Simulation summary

| compound | case | functional | remark | result |
|---|---|---|---|---|
| amorphous InGaZnO_x (In/Ga/Zn molar ratio 3/2/1) | O atom (bonded to 3 In and 1 Ga; 2.78 Å from the defect) at an O vacancy holding one H (charge -1; as H on metal; the missing O was bonded to 3 In and 1 Ga; nearest metals Ga at 1.6 Å, In at 1.7 Å, In at 2.3 Å, In at 2.5 Å and Ga at 3.7 Å) | HSE06 on r2SCAN geometries | such values missed their lab check; a learned potential made the glass; it may ionize in a larger cell; metals trap two of the electrons, and in HSE06 such forms are almost never as stable as charge +1 | quadrupole coupling C_Q of ¹⁷O 2.99 MHz |
| amorphous InGaZnO₄ quenched at 270 K/ps | O atom (bonded to 1 In and 2 Ga at 1.85 to 2.11 Å), defect-free quenched configuration #8 | LAK on r2SCAN geometries | such values missed their lab check; a learned potential made the glass | quadrupole coupling C_Q of ¹⁷O 4.90 MHz |
| amorphous In-Ga mixed oxide with a molar In-to-Ga ratio of 2:1 | O atom (bonded to 2 In and 1 Ga at 1.94 to 2.14 Å), defect-free quenched configuration #1 | LAK on r2SCAN geometries | such values missed their lab check; a learned potential made the glass | quadrupole coupling C_Q of ¹⁷O 3.84 MHz |
| amorphous In-Ga oxide (In:Ga = 1:5) | O atom (bonded to 3 Ga; 3.99 Å from the defect) at an O vacancy holding one H (charge -1; as H on metal; the missing O was bonded to 3 Ga; nearest metals Ga at 1.8 Å, Ga at 1.9 Å, Ga at 2.2 Å, Ga at 3.3 Å and Ga at 3.9 Å) | HSE06 on r2SCAN geometries | such values missed their lab check; a learned potential made the glass; metals trap two of the electrons, and in HSE06 such forms are almost never as stable as charge +1 | quadrupole coupling C_Q of ¹⁷O 5.27 MHz |
| amorphous In-Zn mixed oxide with a molar In-to-Zn ratio of 1:2 | O atom (bonded to 2 In and 2 Zn at 2.04 to 2.13 Å) (the higher in coupling of 2 such), defect-free quenched configuration #2 | r2SCAN with semicore states | such values missed their lab check; a learned potential made the glass | quadrupole coupling C_Q of ¹⁷O 2.84 MHz |
| amorphous InGaZnO_x (In/Ga/Zn molar ratio 4/2/3) | O atom (bonded to 1 In, 2 Ga and 1 Zn at 1.89 to 2.45 Å), defect-free quenched configuration #2 | r2SCAN | such values missed their lab check; a learned potential made the glass; the sign means little, as η is near 1 | quadrupole coupling C_Q of ¹⁷O -1.79 MHz; field-gradient asymmetry η 0.97 |
| amorphous InGaZnO_x (In/Ga/Zn molar ratio 2/1/3) | O atom (bonded to 2 In and 2 Zn; 3.91 Å from the defect) at interstitial H (charge -1; as a hydroxyl; nearest metals Zn at 2.4 Å, Ga at 2.5 Å, In at 2.7 Å, In at 2.7 Å and In at 2.7 Å) | LAK on r2SCAN geometries | such values missed their lab check; a learned potential made the glass; metals trap two of the electrons, and in HSE06 such forms are almost never as stable as charge +1; includes a lasting rearrangement of the glass; the sign means little, as η is near 1 | quadrupole coupling C_Q of ¹⁷O -2.73 MHz |
| amorphous InGaZnO_x (In/Ga/Zn molar ratio 2/2/1) | O atom (bonded to 3 In and 1 Zn; 3.65 Å from the defect) at interstitial H (charge -1; as a hydroxyl; nearest metals Ga at 2.7 Å, Zn at 2.7 Å, In at 2.9 Å, In at 2.9 Å and In at 3.1 Å) | r2SCAN | such values missed their lab check; a learned potential made the glass; metals trap two of the electrons, and in HSE06 such forms are almost never as stable as charge +1 | quadrupole coupling C_Q of ¹⁷O 1.34 MHz; field-gradient asymmetry η 0.80 |